orthorhombic MgZn4S3Te2 in Imm2, orthorhombic | PBEsol | hole effective mass mh* harmonically averaged over directions 0.573 m0 | polycrystalline shear modulus in the Voigt-Reuss-Hill approximation 24.33 GPa | polycrystalline Young's modulus (Hill) 64.38 GPa | polycrystalline Poisson's ratio ν (Hill average) 0.323 | polycrystalline longitudinal sound velocity 4.518 km/s
monoclinic CsKH2S2 in Pm, monoclinic | PBEsol | cell volume per atom 26.5 Å³ per atom
monoclinic Sc2CuAgSn2S6 in Cm, monoclinic, +2% [100] uniaxial strain | r2SCAN | longest Cu–X distance (X = first-shell neighbor) 2.383 Å | mean ε_trans -0.323 %
hexagonal Na3Ca3AsSb2 in P-62m, hexagonal | rVV10 | cell volume per atom 27.7 Å³ per atom
Ba2TaSnO6 in Fm-3m | HSE06 | calculated bandgap 0.00 eV
tetragonal Ca2AgCd in P4/mmm, tetragonal, with the lattice vectors of Ca2AgIn | PBEsol | (ρλ)_ab 10.04 10⁻¹⁶ Ω m² | ρ × λ parallel to the c axis 10.12 10⁻¹⁶ Ω m²
tetragonal Sn4C5 in I4/m, tetragonal | LDA | electronic DOS in a window of about ±0.2 eV centered on the Fermi energy 0.650 states/eV per atom
trigonal In2PAs in P3m1, trigonal | r2SCAN+SOC | cell volume per atom 27.1 Å³ per atom
monoclinic RbNa2SbSeS3 in Cm, monoclinic, with the lattice vectors of CsNa2SbSeS3 | DD-PBE0 | calculated bandgap 4.05 eV
tetragonal RbHgF in P4/nmm, tetragonal | PBEsol | cell volume per atom 25.2 Å³ per atom
tetragonal La4PdAg3 in P4/mmm, tetragonal | AM05 | calculated bandgap 0.00 eV
orthorhombic BaAu2InS4 in I222, orthorhombic | PBEsol | electronic DOS in a window of about ±0.2 eV centered on the Fermi energy 0.299 states/eV per atom | polycrystalline shear modulus in the Voigt-Reuss-Hill approximation 13.20 GPa | polycrystalline Young's modulus (Hill) 36.06 GPa | polycrystalline Poisson's ratio ν (Hill average) 0.366 | polycrystalline longitudinal sound velocity 3.025 km/s | polycrystalline transverse sound velocity 1.389 km/s
orthorhombic Ca2PF in Pmmn, orthorhombic, (001) biaxial strain, ε∥ = +3%, ε⊥ = 0 | evGW0@r2SCAN | calculated bandgap 2.63 eV
monoclinic MgCdTeS in Pm, monoclinic, +5.4% shear, axes [001] and [010] | PBEsol | lowest zone-centre optic mode frequency (negative when imaginary) 24.50 cm^-1
monoclinic Cs2Li2Cd2Se3S in C2, monoclinic | r2SCAN | cell volume per atom 28.1 Å³ per atom
zinc-blende MgSe in F-43m | r2SCANh | calculated bandgap 3.88 eV [measured: band gap 4.05 eV (zinc blende, 300 K)]
InGaAl4N6 in P3m1 | r2SCAN | average electron effective mass 0.32 m0
tetragonal Ag3GeS4 in I-42m, tetragonal | HSE06 (remark: without LO-TO splitting) | highest Γ-point phonon frequency 369 cm^-1
cubic In2MnMgF6 in Fm-3m, cubic | OFR2 (remark: doubtful) | hole effective mass mh* harmonically averaged over directions 7.011 m0
trigonal CoCu2In2 in P3m1, trigonal, pressurized to 16 GPa | HSE12s (remark: doubtful: the run may have ended in a false, metastable or unconverged electronic or spin state) | electronic DOS in a window of about ±0.2 eV centered on the Fermi energy 0.327 states/eV per atom | spin polarisation near the Fermi level -45.64 % | largest single-site spin moment (m_max) 2.320 μB
monoclinic FrAu2CuSe2 in C2/m, monoclinic, +2% [010] uniaxial strain | TASK | calculated smallest direct gap 2.442 eV
tetragonal In4BiSb2Se in I-42m, tetragonal | r2SCAN | lowest zone-centre optic mode frequency (negative when imaginary) 33.87 cm^-1
monoclinic MgCd3SeTe3 in Pm, monoclinic, with the lattice vectors of MgCd3STe3 | MACE-MPA-0 (machine-learned potential) (remark: without LO-TO splitting) | highest Γ-point phonon frequency 258 cm^-1
Hf5ZrO6 in P-6, +3% shear strain between [1-100] and [0001] | PBEsol (remark: without LO-TO splitting) | highest Γ-point phonon frequency 556 cm^-1